formula	symmetry	case	functional	remark	result
IGZO	#10	zinc–tungsten complex (Zn_Ga–W_In), Ga and Zn ordered in rows, charge 0, spin 1, on the In site with 6 O at a mean 2.19 Å, about Cs symmetry	hybrid DFT (HSE06)	sensitive to the k-mesh	N↑ − N↓ summed over all Ga atoms 0.00 electrons; N↑ − N↓ summed over all In atoms 0.07 electrons; N↑ − N↓ summed over all O atoms 0.38 electrons; N↑ − N↓ summed over all W atoms 1.53 electrons; N↑ − N↓ summed over all Zn atoms 0.01 electrons
wurtzite GaN	P63mc	Sc on Ga's site next to interstitial N, charge +1, spin 1, about Cs symmetry	DD-PBE0 on HSE06 geometries	-	N↑ − N↓ summed over all Ga atoms 0.14 electrons; N↑ − N↓ summed over all N atoms 1.80 electrons; N↑ − N↓ summed over all Sc atoms 0.06 electrons
rocksalt magnesia	-	vacancy–gallium complex (V_Mg–Ga_Mg), charge +2, spin 3/2, about C2v symmetry	r²SCAN on HSE06 geometries	-	N↑ − N↓ summed over all Ga atoms 0.00 electrons; N↑ − N↓ summed over all Mg atoms -0.07 electrons; N↑ − N↓ summed over all O atoms 3.07 electrons
diamond-cubic germanium	-	vacancy–gallium complex (V_Ge–Ga_Ge), at the measured lattice, charge -2, spin 1/2, about Cs symmetry	DD-PBE0 on HSE06 geometries	probably depends on the cell's size; sensitive to the k-mesh	N↑ − N↓ summed over all Ga atoms 0.00 electrons; N↑ − N↓ summed over all Ge atoms 1.00 electrons